Simulation summary

Formula & Space group & System & Theory & Remark & Result \\
\hline
Ti3Se4Te2 & P3m1 & at 3 gigapascals & r²SCAN+D3(BJ) & - & density of states within about 0.2 eV of the Fermi energy 0.482 states/eV per atom \\
LaNi4Al2 & I4/mmm & - & r2SCAN & - & density of states within about 0.2 eV of the Fermi energy 0.599 states/eV per atom \\
Rh3AgCu2Al2 & Pmmm & - & LDA (VWN) & - & density of states within about 0.2 eV of the Fermi energy 0.366 states/eV per atom \\
FeCo3Pd & Imm2 & - & r2SCAN & - & density of states within about 0.2 eV of the Fermi energy 0.740 states/eV per atom; DOS spin polarization near E_F -64.15 %; highest spin moment of any atom 2.872 μ_B \\
Au3Cu3Ga2 & Pmmm & - & BEEF-vdW & - & density of states within about 0.2 eV of the Fermi energy 0.312 states/eV per atom \\
Mg3VCo4 & R-3m & - & r2SCAN & - & density of states within about 0.2 eV of the Fermi energy 0.565 states/eV per atom \\
epsilon-Au3In & - & - & r2SCAN & - & density of states within about 0.2 eV of the Fermi energy 0.292 states/eV per atom \\
NdNi4Cu & Cmmm & +0.75% biaxial strain in the (001) plane & PBEsol & doubtful: the run may have ended in a false, metastable or unconverged electronic or spin state & density of states within about 0.2 eV of the Fermi energy 2.142 states/eV per atom; DOS spin polarization near E_F 71.28 %; strain energy per atom -4.966 meV per atom \\
Mn3CoIn4 & P4/mmm & same cell size and shape as Mn3CoSn4 & rSCAN & - & density of states within about 0.2 eV of the Fermi energy 0.609 states/eV per atom; DOS spin polarization near E_F -49.59 %; highest spin moment of any atom 3.580 μ_B \\
Pd6AuCu & P4/mmm & +2.4% axial strain in the [001] direction & r²SCAN+SOC & - & density of states within about 0.2 eV of the Fermi energy 1.012 states/eV per atom \\
LaCuAl & P-6m2 & same cell size and shape as LaPdAl & HSE06 & - & density of states within about 0.2 eV of the Fermi energy 0.843 states/eV per atom; average Fermi velocity 3.663 10⁵ m/s \\
C54 TiGe2 & Fddd & -0.5% biaxial strain in the (010) plane & rVV10+SOC & - & density of states within about 0.2 eV of the Fermi energy 0.384 states/eV per atom; strain energy per atom 0.816 meV per atom; average in-plane stress (tensile positive) -1.577 GPa \\
MgAuSb & F-43m & +2% (001) biaxial strain & PBEsol & - & density of states within about 0.2 eV of the Fermi energy 0.182 states/eV per atom; average Fermi velocity 6.977 10⁵ m/s; strain energy per atom 4.469 meV per atom; average in-plane stress (tensile positive) 1.604 GPa \\
BaYAg4 & F-43m & - & LDA & - & density of states within about 0.2 eV of the Fermi energy 0.782 states/eV per atom \\
Fe4Cd3Ge & P4/mmm & on the lattice of Fe4Al3Ge & HSE06 & - & density of states within about 0.2 eV of the Fermi energy 0.234 states/eV per atom; DOS spin polarization near E_F -19.65 %; highest spin moment of any atom 2.980 μ_B \\
HfV2NiSi4 & Pm & - & LAK & - & density of states within about 0.2 eV of the Fermi energy 0.544 states/eV per atom \\